{"formula": "Pd₈CuAu", "sg": "Cmmm", "xc": "WC", "remark": "doubtful: it includes the strain energy of another functional's geometry", "ΔE_mix vs. I4/mmm Pd₄Cu and I4/mmm Pd₄Au [meV/atom]": -1.163}